Calculated properties

r²SCAN gives monoclinic SiAs (space group C2/m) a volume of 24.1 Å³ per atom.
r²SCAN gives CsLa3O5 (space group R3m) a net magnetic moment of 0.00 μB per atom.
r²SCAN predicts that C14 ScMn2 (space group P63/mmc) (without spin polarization) has a formation energy of 0.19 eV per atom.
HSE06+D3 predicts that Hf2CCl2 (space group P-3m1) has a volume of 17.1 Å³ per atom.
r²SCAN+rVV10 gives Cs2HfTe6 (space group R32) a density of 4.89 g/cm³, an energy above competing phases of 132 meV/atom and a cohesive energy of 3.32 eV/atom.
r²SCAN+D4 predicts that orthorhombic BiF3 has a net magnetic moment of 0.00 μB per atom.
G₀W₀@r²SCAN gives tetragonal perovskite SrZrO3 a calculated excess of the least direct gap over the band gap by G0W0, before the exciton of 0.08 eV.
HSE gives SrCa5Sn3 (space group P3m1) a calculated band gap of 0.95 eV.